We ran r²SCAN on monoclinic NdGd(BO3)2 (P2_1/m) and found that its cell volume per atom is 11.4 Å³ per atom.
When trigonal Ho2CF2 (P-3m1) is calculated with r²SCAN, the IR intensity of the strongest mode is 2326 km/mol per formula unit, the volume-normalised total infrared band strength is 74.89 km/mol per Å³, the strength of the most intense infrared absorption line normalised to the summed strength of all lines is 44 % and the maximum zone-center phonon frequency without the nonanalytic correction is 563 1/cm.